{"compound": "Ni5SnAs2", "space_group": "Cmcm, orthorhombic", "method": "DFT-r2SCAN", "magnetization M [μB/atom]": 0.0}
{"compound": "inverse perovskite Ba3PbO", "space_group": "Pm-3m, cubic", "method": "r²SCAN+rVV10", "bulk modulus B [GPa]": 41}